Calculated properties

[DFT (r2SCAN)] F6 Ga1 Lu1 [P2_1/c, monoclinic]: electronic contribution to the dielectric constant = 2.08, frequency of the lowest Γ-point optical mode = 45 cm-1, highest phonon frequency at Γ with the non-analytical term correction = 642 cm-1
[DFT (r2SCAN)] Cs2Bi2ZnS5 [Pnma]: electronic contribution to the dielectric constant = 6.19
[DFT (r2SCAN)] Zr5Ti9S28 [P2/m]: electronic contribution to the dielectric constant = 12.12
[DFT (r2SCAN)] B1 Dy3 O9 W1 [P6_3, hexagonal]: electronic contribution to the dielectric constant = 4.12, frequency of the lowest Γ-point optical mode = 92 cm-1, highest phonon frequency at Γ with the non-analytical term correction = 1384 cm-1